{"formula": "Ta3Nb3Ge2", "sg": "R32", "xc": "PET-OMAD-S (machine-learned potential)", "Hill shear modulus [GPa]": 71.08, "VRH-averaged elastic modulus E [GPa]": 187.2, "c11 [GPa]": 260.2, "c12 [GPa]": 119.1, "c13 [GPa]": 131.6, "c33 [GPa]": 247.6}
{"formula": "InPd₂Sn", "sg": "P4/mmm, #123", "xc": "PET-OMat-S (machine-learned potential)", "Hill shear modulus [GPa]": 18.10, "VRH-averaged elastic modulus E [GPa]": 51.20, "c11 [GPa]": 128.3, "c12 [GPa]": 81.12, "c13 [GPa]": 91.24, "c33 [GPa]": 116.0}
{"formula": "Hf₂P₂S", "sg": "P3̄m1, #164", "xc": "PBEsol", "Hill shear modulus [GPa]": 35.87, "VRH-averaged elastic modulus E [GPa]": 92.21, "c11 [GPa]": 93.51, "c12 [GPa]": 46.34, "c13 [GPa]": 55.21}
{"formula": "rutile F₂Mg", "sg": "P4₂/mnm, #136", "case": "at the lattice parameters of CoF₂", "xc": "PBEsol", "Hill shear modulus [GPa]": 48.54, "VRH-averaged elastic modulus E [GPa]": 122.5, "c11 [GPa]": 121.0, "c12 [GPa]": 76.34, "c13 [GPa]": 52.43, "experiment": "unstrained F2Mg (P42/mnm): Young's modulus 114 GPa (polycrystal), C11 138 GPa (single crystal), C12 88 GPa (single crystal); unstrained F2Mg (rutile, P42/mnm): shear modulus 54.31 GPa (single crystal, 298 K, Hill average from single-crystal constants, ultrasonic pulse); unstrained F2Mg (tetragonal, P42/mnm): C13 61.5 GPa (single crystal, 298 K)"}